Computed values

Compound & Space group & System & Method & Remark & Result \\
\hline
ordered Mg0.75Cd0.25Te & P-43m, no. 215 & iridium dopant on a magnesium site, an ordered alloy & r2SCAN+rVV10 with HSE06 band edges & - & highest stable defect charge state 2 e; lowest stable net charge -1 e \\
ordered Hf0.5Zr0.5O2 & P2_1, no. 4 & sodium dopant on a zirconium site, an ordered alloy & r2SCAN with HSE06 band edges & a further charge may be stable & highest stable defect charge state 1 e \\